When a neutral vacant Al site (Va_Al) in CoAl2 (P4/mmm) (24-atom host supercell) is calculated with DFT-HSE06, the mean density of states in a window of roughly ±0.4 eV centred on EF is 0.271 states/eV per atom.
When As substituting for Ge in V7Ge (Pm-3) (1 in 4) is calculated with DFT-PBEsol, the mean density of states in a window of roughly ±0.4 eV centred on EF is 0.991 states/eV per atom.
When Ba2Au3Sn4Bi (P-4m2) is calculated with SG4, the mean density of states in a window of roughly ±0.4 eV centred on EF is 0.386 states/eV per atom.
We ran r2SCAN+SOC on a neutral vacant Ti site (Va_Ti) in Ti2WTa2C5 (R-3m) (40-atom host supercell) and found that its mean density of states in a window of roughly ±0.4 eV centred on EF is 0.294 states/eV per atom.
We ran DFT-PBEsol on CoAg2Cu (Pmm2) and found that its mean density of states in a window of roughly ±0.4 eV centred on EF is 0.884 states/eV per atom, its spin polarisation near the Fermi level is -65.01 % and its max. atomic spin moment ms is 1.678 μB.
We ran r2SCAN+rVV10 on ZrSi2 (C2/c) and found that its mean density of states in a window of roughly ±0.4 eV centred on EF is 0.253 states/eV per atom.
When Cd at the In position (Cd_In) in Pt9ZnIn2 (P4/mmm) (1 in every 4 substituted) is calculated with DFT-PBEsol, the mean density of states in a window of roughly ±0.4 eV centred on EF is 0.747 states/eV per atom.
We ran DFT-PBEsol on a neutral vacant Si site (Va_Si) (4-fold site) in Sr2Au4InSi3 (P-4m2) (30-atom host supercell) and found that its mean density of states in a window of roughly ±0.4 eV centred on EF is 0.443 states/eV per atom.
We ran HSEsol on P at the As position (P_As) in Ni7GaAs2 (I4/mmm) (1 in every 10 substituted) and found that its mean density of states in a window of roughly ±0.4 eV centred on EF is 0.268 states/eV per atom.
When cubic perovskite BaMoO3 is calculated with WC, the mean density of states in a window of roughly ±0.4 eV centred on EF is 0.392 states/eV per atom.
We ran rVV10 on As substituting for S (site 3 of 3) in ZrPtS3Te (P3m1) (16.7% As) and found that its mean density of states in a window of roughly ±0.4 eV centred on EF is 0.345 states/eV per atom.
We ran DFT-r2SCAN on a neutral vacant Sc site (Va_Sc) in Sr2Sc2Bi2S (I4/mmm) (35-atom host supercell) and found that its mean density of states in a window of roughly ±0.4 eV centred on EF is 0.774 states/eV per atom.
We ran DFT-r2SCAN on Pb at the Mg position (Pb_Mg) in MgTi2Sn (P4/mmm) (12.5% Pb-doped) and found that its mean density of states in a window of roughly ±0.4 eV centred on EF is 0.870 states/eV per atom.
When a neutral vacant B site (Va_B) (9-fold site) in Mn5B3 (Fmmm) (32-atom host supercell) is calculated with r2SCAN+rVV10, the mean density of states in a window of roughly ±0.4 eV centred on EF is 0.501 states/eV per atom, the spin polarisation near the Fermi level is 21.61 %, the cell spin magnetic moment is 35.65 μB and the max. atomic spin moment ms is 2.463 μB.
When a neutral vacant Sn site (Va_Sn) (site 3 of 4) in SrY2Sn9 (P4/mmm) (24-atom host supercell) is calculated with DFT-r2SCAN, the mean density of states in a window of roughly ±0.4 eV centred on EF is 0.476 states/eV per atom.
When a neutral Al interstitial in La2AgAl7 (P-4m2) (30-atom cell) is calculated with DFT-PBEsol, the mean density of states in a window of roughly ±0.4 eV centred on EF is 0.449 states/eV per atom.
We ran DFT-r2SCAN on a neutral Ti-on-Nb antisite (next to 4 Cu, 8 Nb and 2 Ti) in TiNb2Cu (P4mm) (32-atom cell) and found that its mean density of states in a window of roughly ±0.4 eV centred on EF is 1.002 states/eV per atom.
When a neutral vacant W site (Va_W) in WVS3Se (Imm2) (24-atom host supercell) is calculated with r2SCAN+D3(BJ), the mean density of states in a window of roughly ±0.4 eV centred on EF is 0.240 states/eV per atom, the spin polarisation near the Fermi level is -14.95 %, the cell spin magnetic moment is 3.989 μB and the max. atomic spin moment ms is 1.024 μB.
We ran DFT-r2SCAN on Bi at the Se position (Bi_Se) (next to 1 Sn and 2 Ta) in a sheet of TaSnSSe3 (16.7% Bi-doped) and found that its mean density of states in a window of roughly ±0.4 eV centred on EF is 0.247 states/eV per atom.
We ran DFT-r2SCAN on Ga at the B position (Ga_B) in Mn2AlB2 MAB phase (1 in every 10 substituted) and found that its mean density of states in a window of roughly ±0.4 eV centred on EF is 0.449 states/eV per atom, its spin polarisation near the Fermi level is -47.12 %, its cell spin magnetic moment is 26.09 μB and its max. atomic spin moment ms is 2.903 μB.
We ran r2SCAN+D3(BJ) on Si at the Sb position (Si_Sb) (6-fold site) in YSb4Te7 (P-3m1) (1 in every 12 substituted) (remark: doubtful) and found that its mean density of states in a window of roughly ±0.4 eV centred on EF is 0.354 states/eV per atom.
When Ni at the Zn position (Ni_Zn) in Ti2CoZn (P4/mmm) (1 in every 8 substituted) is calculated with DFT-r2SCAN, the mean density of states in a window of roughly ±0.4 eV centred on EF is 0.830 states/eV per atom, the spin polarisation near the Fermi level is 41.10 %, the cell spin magnetic moment is 9.79 μB and the max. atomic spin moment ms is 1.494 μB.
We ran DFT (LDA) on La3CuN3 (P4/mmm) and found that its mean density of states in a window of roughly ±0.4 eV centred on EF is 0.236 states/eV per atom.
When Al at the Si position (Al_Si) (4-fold site) in La2Pd4AgSi3 (P-4m2) (1 in every 12 substituted) is calculated with BEEF-vdW, the mean density of states in a window of roughly ±0.4 eV centred on EF is 0.613 states/eV per atom.
When Ga4Al2N3As2P (R3) is calculated with WC, the mean density of states in a window of roughly ±0.4 eV centred on EF is 0.114 states/eV per atom.
We ran DFT-HSE06 on Al at the Si position (Al_Si) (4-fold site) in ThRuSi3 (I4mm) (1 in every 15 substituted) and found that its mean density of states in a window of roughly ±0.4 eV centred on EF is 0.277 states/eV per atom.
We ran BEEF-vdW on IrPt3 (Pm-3m) and found that its mean density of states in a window of roughly ±0.4 eV centred on EF is 1.439 states/eV per atom.
When a neutral vacant C site (Va_C) in V3SiC (Pnma) (40-atom host supercell) is calculated with DFT-r2SCAN, the mean density of states in a window of roughly ±0.4 eV centred on EF is 0.608 states/eV per atom.
When LaNiRuGe2 (I-4m2) is calculated with DFT-HSE06, the mean density of states in a window of roughly ±0.4 eV centred on EF is 0.347 states/eV per atom.
When neutral antisite Co on the Mn sublattice (Co_Mn) in Mn2CoAl3 (P4/mmm) (24-atom host supercell) is calculated with DFT-PBEsol, the mean density of states in a window of roughly ±0.4 eV centred on EF is 0.609 states/eV per atom, the spin polarisation near the Fermi level is -33.67 %, the cell spin magnetic moment is 15.9 μB and the max. atomic spin moment ms is 2.396 μB.
We ran SCAN on Hf at the Ta position (Hf_Ta) in TaVAl6 (P4/mmm) (1 in every 4 substituted) and found that its mean density of states in a window of roughly ±0.4 eV centred on EF is 0.243 states/eV per atom.
We ran DFT-PBEsol on a neutral vacant C site (Va_C) in Zr5TaC2N4 (P-6m2) (48-atom host supercell) and found that its mean density of states in a window of roughly ±0.4 eV centred on EF is 0.271 states/eV per atom.